| Compound | System | Functional | Remark | Ionization potential (IP) [eV] |
|---|---|---|---|---|
| SnSSe | isolated sheet | r²SCAN+D3(BJ) | doubtful | 6.4 |
| GeP | isolated sheet, isotropic in-plane strain of -1% | PBE0@PBE | - | 6.3 |
| Sc2SeTe2 | isolated sheet | DFT-PBEsol | - | 5.1 |
| SbVC2 | sheet | optB88-vdW | doubtful | 5.9 |
| Bi2Al2As3Cl3 | isolated sheet | DFT (r2SCAN) | doubtful | 5.5 |
| GeO | isolated sheet | HSE06@PBE | - | 6.5 |
| WMo2S6 | isolated sheet, isotropic in-plane strain of +0.8% | HSE06@PBE | - | 6.1 |
| GaS | isolated sheet, in the unit cell of GaSe | HSE06@PBE | - | 6.5 |
| SnPtS4 | isolated sheet | DFT (r2SCAN) | - | 6.4 |
| GaSe | isolated sheet, +3% in-plane uniaxial strain perpendicular to the shortest lattice vector | DFT-PBE | - | 5.7 |
| CdGeCl6 | isolated sheet | hybrid DFT (HSE06) | - | 8.7 |
| Bi2Te3 | isolated sheet | SCAN | - | 5.4 |